Calculations on hexagonal HfVB4 in P6/mmm, No. 191 with r²SCAN yield a lightness (L*) of 75, an a* coordinate in CIELAB color space of 3, a CIELAB b* of 3 and a CIELAB chroma of 5.
Calculations on orthorhombic PdPt2P in Cmcm, No. 63 with r²SCAN yield a lightness (L*) of 78, an a* coordinate in CIELAB color space of 0.00, a CIELAB b* of 7 and a CIELAB chroma of 7.
With r²SCAN, we obtain for orthorhombic Sc3FeC4 in Immm, No. 71 a lightness (L*) of 72, an a* coordinate in CIELAB color space of 1, a CIELAB b* of 7 and a CIELAB chroma of 7.
With r²SCAN, we obtain for hexagonal PtGe in P63/mmc, No. 194 a lightness (L*) of 81, an a* coordinate in CIELAB color space of 0.00, a CIELAB b* of -2 and a CIELAB chroma of 2.
With r²SCAN, we obtain for tetragonal CaCo2C2 in I4/mmm, No. 139 a lightness (L*) of 75, an a* coordinate in CIELAB color space of -2, a CIELAB b* of 5 and a CIELAB chroma of 6.
Calculations on orthorhombic Ba3Ni2Sn7 in Cmmm, No. 65 with r²SCAN yield a lightness (L*) of 76, an a* coordinate in CIELAB color space of 1, a CIELAB b* of -5 and a CIELAB chroma of 5.
Calculations on tetragonal Sr2NiPd3Ge4 in P-4m2, No. 115 with r²SCAN yield a lightness (L*) of 82, an a* coordinate in CIELAB color space of 0.00, a CIELAB b* of 12 and a CIELAB chroma of 12.
Calculations on tetragonal CaZnSb2 in I4/mmm, No. 139 with r²SCAN+rVV10 yield a lightness (L*) of 67, an a* coordinate in CIELAB color space of 1, a CIELAB b* of -14 and a CIELAB chroma of 14.
With r²SCAN, we obtain for Rb2Na(O2)4 in C2/m a lightness (L*) of 16, an a* coordinate in CIELAB color space of -2, a CIELAB b* of -7 and a CIELAB chroma of 7.
Calculations on hexagonal Rh6Sn3B2Bi2 in P-62m, No. 189 with r²SCAN yield a lightness (L*) of 74, an a* coordinate in CIELAB color space of 2, a CIELAB b* of 1 and a CIELAB chroma of 2.
With r²SCAN, we obtain for monoclinic Pt2PdIn in P21/m, No. 11 a lightness (L*) of 81, an a* coordinate in CIELAB color space of 2, a CIELAB b* of 4 and a CIELAB chroma of 4.
With r²SCAN, we obtain for tetragonal Ca4YIn5 in P4/mmm, No. 123 a lightness (L*) of 82, an a* coordinate in CIELAB color space of -1, a CIELAB b* of 2 and a CIELAB chroma of 2.
Calculations on trigonal YScPt2Ga2 in P-3m1, No. 164 with r²SCAN yield a lightness (L*) of 69, an a* coordinate in CIELAB color space of 3, a CIELAB b* of -1 and a CIELAB chroma of 3.
With r²SCAN, we obtain for orthorhombic LaYRh6B4 in Pmmm, No. 47 a lightness (L*) of 76, an a* coordinate in CIELAB color space of 3, a CIELAB b* of 6 and a CIELAB chroma of 7.
Calculations on monoclinic ScHf2 in C2/c, No. 15 with r²SCAN yield a lightness (L*) of 78, an a* coordinate in CIELAB color space of -4, a CIELAB b* of 0.00 and a CIELAB chroma of 4.
With r²SCAN, we obtain for Sc4CoPt3 in I4/mmm a lightness (L*) of 75, an a* coordinate in CIELAB color space of 5, a CIELAB b* of 16 and a CIELAB chroma of 17.